Simulation summary

According to rev-vdW-DF2, the band of the antisymmetric Hf-F stretch of F bonded to two Hf (one mode per cell) on amorphous HfO2 with 6.7 F per nm² (1.2 nm² cell) (remark: not checked against measurements; one small patch, and a learned potential made the glass) has an IR band intensity per simulation cell (electric field along the surface normal) of 3.4 km/mol.
According to transition-state theory on RPBE with PBEsol's prefactor, a stepped Ta(110) surface with a single Bi adatom at a close-packed step (remark: the same calculation in r2SCAN+rVV10 missed its lab check on barriers; the prefactor is assumed, and may be tenfold off) has a step-down rate per path via exchange with a step-edge atom at 25 °C of 0.00028 s⁻¹, a step-down rate per path via exchange with a step-edge atom at 100 °C of 0.38 s⁻¹, a step-down rate per path via exchange with a step-edge atom at 250 °C of 1500 s⁻¹ and a step-down rate per path via exchange with a step-edge atom at 400 °C of 140000 s⁻¹.
According to ωB97X-D3(BJ), the gas-phase oxidative addition of HI to RhH(PF$_3$)$_3$ to form RhH$_2$I(PF$_3$)$_3$ has a ΔS$_{rxn}$ at 298 K and 1 bar of -169.2 J/(mol K) and a reaction zero-point energy change ΔE$_{ZPE}$ of 14.2 kJ/mol.
At the DD-r²SCAN level, S on O's site next to a vacancy of Ga in beta-Ga2O3 (C2/m) (on the Ga site with 4 O neighbours at a mean 1.84 Å and the O site with 3 Ga neighbours at a mean 1.91 Å, net spin 0 μB at charge -1 and 1 μB at charge -2, in a metastable form at charge -1) (remark: the same atoms are lower as another defect; a lower electronic state was found; one charge is never the lowest (negative U); such values missed their lab check) shows an optical ionization energy (vertical) for electron detrapping from charge -2 of 4.74 eV.
According to r²SCAN+rVV10, HBr-dosed m-WO$_3$(001), initially clean, at an uptake of 1.8 HBr nm⁻² (1.08 nm² cell) (remark: from a provisional projection) has a ⟨ICOHP⟩ of Br–W bonds, added Br bound to 1 W of -4.26 eV and a mean bromine–tungsten bond order (ICOBI) for added bromine bound to 1 W of 0.82.
According to DD-PBE0 on HSE06 geometries, Mg on Al's site next to Zr on Al's site in wurtzite AlN (P63mc) (charge -1, spin 1/2, about Cs symmetry, nucleus: Al with 4 N at 1.84 to 1.90 Å, 3.25 Å from the atom with the most spin, mean of 2 alike) has a quadrupole coupling constant C$_Q$(²⁷Al) of 2.90 MHz and a ∫(ρ↑ − ρ↓) dV over the atom's Voronoi cell of 0.007 electrons.
At the PBEsol on rescaled r²SCAN geometries level, an additional N atom in a-TaC (in one cell, at the highest saddle of the easiest endless path, with nearby atoms C 1.46, Ta 1.93, Ta 1.96, Ta 2.46 Å away, without zero-point energy) (remark: not checked against measurements; a site's energy may be too low, if the glass itself settled; a most stable site has a host atom moved to another place, and a lower one may have been missed; for H in metallic glasses such barriers are mostly above the measured ones; a learned potential made the glass) shows an activation energy for diffusion of 3.82 eV.
At the RPBE ΔSCF on r²SCAN+rVV10 geometries level, an F atom (in F5W; bonded to W; F-W 1.86 Å; one of 4 alike) of the adsorbed product of the step WF6 → WF5* + F* on bare Pt(111) (coverage 0.94 per nm²) (remark: its lab check passed, but had no case like this; the program warned about the relaxation's electronic state; the product may have lower forms) shows a F 1s core-level binding energy relative to E$_F$ (calibrated against one experimental peak) of 684.01 eV.